Computed values

According to r2SCAN+rVV10, Ce2TeSe3 (No. 28) has a ħω_p of 1.24 eV, a square root of the mean-square Fermi velocity of 4.20 ×10⁵ m/s, an electrical resistivity times electron MFP of 151 ×10⁻¹⁶ Ω m², a smallest principal plasma frequency of 0.53 eV, a highest plasma frequency ω_p in any direction of 1.70 eV and a resistivity × MFP along the best axis of 84.3 ×10⁻¹⁶ Ω m².
At the DFT-r2SCAN level, Cu14AuGe (No. 38) shows a Cu 3d projected DOS at the Fermi level (states/eV per Cu atom) of 0.11, an Au 5d projected DOS at the Fermi level (states/eV per Au atom) of 0.11, a Ge 4s projected DOS at the Fermi level (states/eV per Ge atom) of 0.085 and a Ge 4p projected DOS at the Fermi level (states/eV per Ge atom) of 0.53.
At the DFT-r2SCAN level, NbV6W5 (No. 71) shows an EFG V_zz (Nb) of -1.34 ×10²¹ V/m², an EFG asymmetry parameter η at the Nb site of 0.58, a modulus of the niobium nuclear quadrupole coupling e²Qq/h of 10.4 MHz and a highest zero-field quadrupole resonance frequency of the Nb nuclei of 1.68 MHz.
At the r2SCAN+U level, Mn2P3O10 (No. 11) shows a V/N of 11.9 Å^3/atom.
According to r2SCAN+rVV10 shifted to the HSE06 gap, BaAl2Se4 (No. 125) has a n_∞ of 2.22, a clamped-ion dielectric permittivity ε(∞) of 4.92, a n(589 nm) of 2.30, a birefringence in the long-wavelength limit of 0.069, a refractive-index anisotropy at 589 nm of 0.079 and an Abbe number of 20.
According to r2SCAN+rVV10, SrGe3Se4 (No. 6) has a distance to the convex hull of 76 meV/atom, a cohesive energy per atom of 3.84 eV/atom and a density ρ of 5.24 g/cm^3.
According to DFT-r2SCAN, MgIrAl (No. 189) has a minimum Ir–Al interatomic distance of 2.47 angstrom and a minimum Mg–Ir interatomic distance of 2.73 angstrom.
According to DFT-r2SCAN, ReMnIr6 (No. 123) has a ρλ product along the least favorable axis of 27.4 ×10⁻¹⁶ Ω m².
According to DFT-HSE06, Tl2NdBiS4 (No. 10) (remark: 4f levels left out) has a theoretical band gap of 1.36 eV.
At the r2SCAN+rVV10 level, KBBr3 (No. 14) shows a formation enthalpy of -1.12 eV/atom.
At the DFT-r2SCAN level, Mn3Pd12Zn (P4/mmm) shows a 3d orbital population per Mn atom (occupied states) of 5.4, a band center ε_3d − E_F of occupied Mn states of -2.93 eV, a 4d orbital population per Pd atom (occupied states) of 9.4, a band center ε_4d − E_F of occupied Pd states of -2.68 eV, a 3d orbital population per Zn atom (occupied states) of 10 and a band center ε_3d − E_F of occupied Zn states of -7.02 eV.
At the DFT-r2SCAN level, Mg4AgGa2 (No. 65) shows a width of the hyperbolic frequency range of 0.00 eV and a mean imaginary part of the interband dielectric function from 800 to 2500 nm of 39.
According to DFT-r2SCAN, Ca2PaS4 (No. 55) has a Pa-site μ_spin magnitude (incl. SOC) of 0.84 Bohr magnetons.
According to r2SCAN+rVV10, SrGeP (No. 129) has a Sr 4d projected DOS at the Fermi level (states/eV per Sr atom) of 0.14, a Ge 4s projected DOS at the Fermi level (states/eV per Ge atom) of 0.049, a Ge 4p projected DOS at the Fermi level (states/eV per Ge atom) of 0.38 and a P 3p projected DOS at the Fermi level (states/eV per P atom) of 0.31.
According to r2SCAN+rVV10, K2PdSe2 (Immm) has a VB1–VB2 splitting of 0.09 eV.
According to DFT-r2SCAN, Sr2PdGa3 (No. 25) has a Sr 4d projected DOS at the Fermi level (states/eV per Sr atom) of 0.47, a Pd 4d projected DOS at the Fermi level (states/eV per Pd atom) of 0.23, a Ga 4s projected DOS at the Fermi level (states/eV per Ga atom) of 0.036 and a Ga 4p projected DOS at the Fermi level (states/eV per Ga atom) of 0.64.
At the DFT-r2SCAN level, Rb2SeOF4 (No. 63) shows a minimum Se–O interatomic distance of 1.61 angstrom, a minimum Se–F interatomic distance of 1.99 angstrom and a minimum Rb–F interatomic distance of 2.77 angstrom.
At the r2SCAN + SOC level, NaCa2AtO6 (No. 14) shows a valence-band spin splitting Δ_v of 0.00 meV, a valence-band spin-splitting constant of 0.00 eV Å, a conduction-band spin splitting Δ_c of 0.00 meV and a spin-splitting parameter α of the conduction band of 0.00 eV Å.
At the DFT-HSE06 level, NaTl2InCl4 (P2/m) shows a theoretical smallest direct band-gap energy E_g,dir of 2.07 eV, a theoretical band gap with SOC of 1.88 eV and a theoretical minimum direct band gap with spin-orbit coupling of 1.92 eV.
At the DFT-r2SCAN level, Na2CrIr2S6 (C2/m) shows a N(E_F) of 0.46 per eV per atom.
At the DFT-r2SCAN level, Na2Sn(BO3)2 (No. 148) shows a formation enthalpy of -2.30 eV/atom.
At the r2SCAN+U level, Ca2Mn(BO3)2 (No. 12) shows an electron effective mass of 0.83 m_e.
According to DFT-r2SCAN, YZrRu2 (No. 123) has a 4d orbital population per Y atom (occupied states) of 2.1, a band center ε_4d − E_F of occupied Y states of -1.97 eV, a 4d orbital population per Zr atom (occupied states) of 2.9, a band center ε_4d − E_F of occupied Zr states of -2.39 eV, a 4d orbital population per Ru atom (occupied states) of 7.4 and a band center ε_4d − E_F of occupied Ru states of -1.90 eV.
According to DFT-r2SCAN, Ca5CuIn4 (No. 123) has a G of 20.8 GPa, a Young's modulus of elasticity of 52.8 GPa, a ν of 0.27, a density ρ of 4.43 g/cm^3, a K of 38.3 GPa and a universal elastic anisotropy (A_U) of 2.1.
At the DFT-r2SCAN level, Sr2Ag6Zn3 (No. 167) shows a ρλ product along the least favorable axis of 15.7 ×10⁻¹⁶ Ω m².
According to r2SCAN+rVV10, Sr5Bi3 (No. 193) has a net spin moment of 0.12 μB per atom.
At the r2SCAN+rVV10 level, BaYCl5 (No. 15) shows a 5p orbital population per Ba atom (occupied states) of 6.0, an occupied Ba 5p band center relative to the valence band maximum of -11.01 eV, a 4d orbital population per Y atom (occupied states) of 1.6, a 3p orbital population per Cl atom (occupied states) of 5.6 and an occupied Cl 3p band center relative to the valence band maximum of -1.50 eV.
According to DFT-r2SCAN, Ca2NiPd3As4 (P-4m2) has a 3d orbital population per Ni atom (occupied states) of 8.9, a band center ε_3d − E_F of occupied Ni states of -1.63 eV, a 4d orbital population per Pd atom (occupied states) of 9.3, a band center ε_4d − E_F of occupied Pd states of -3.67 eV, a 4s orbital population per As atom (occupied states) of 1.7 and a band center ε_4s − E_F of occupied As states of -11.42 eV.
At the r2SCAN+rVV10 level, C4H18N2O9P2Zn (No. 2) shows an elastic constant C24 of 1.7 GPa, an elastic constant C25 of -0.3 GPa, an elastic constant C26 of -9.0 GPa, an elastic constant C34 of 2.4 GPa, an elastic constant C35 of -0.6 GPa and an elastic constant C36 of 1.2 GPa.
According to DFT-r2SCAN, Cu4Zn8Sn (No. 139) has a minimum Cu–Zn interatomic distance of 2.50 angstrom and a minimum Zn–Sn interatomic distance of 2.98 angstrom.
According to DFT-r2SCAN, KEuPdO3 (No. 12) has an elastic constant C11 of 209 GPa, an elastic constant C12 of 67.5 GPa, an elastic constant C13 of 39.3 GPa, an elastic constant C22 of 266 GPa, an elastic constant C23 of 34.9 GPa and an elastic constant C33 of 86.7 GPa.
According to DFT-r2SCAN, Sr2SnIrO6 (P21/c) has an EFG V_zz (Sr) of 5.02 ×10²¹ V/m², an EFG asymmetry parameter η at the Sr site of 0.85, a modulus of the strontium nuclear quadrupole coupling e²Qq/h of 37.1 MHz, a highest zero-field quadrupole resonance frequency of the Sr nuclei of 5.80 MHz, an EFG V_zz (Sn) of -4.68 ×10²¹ V/m² and an EFG asymmetry parameter η at the Sn site of 0.30.